DFT results

According to MACE-MPA-0 (machine-learned potential), NbAl$_2$Co [No. 69] has an atomic volume of 14.8 A^3/atom.
According to PET-OMAD-S (machine-learned potential), Ag$_2$SiS$_3$ [No. 36] has an atomic volume of 20.5 A^3/atom.
At the r2SCAN+D3(BJ) level, MgZn$_4$Se$_4$Te [No. 8] shows an atomic volume of 24.1 A^3/atom.
According to HSE, Ca$_4$Zn$_2$Cd$_2$As$_3$P [No. 6] has an atomic volume of 24.2 A^3/atom.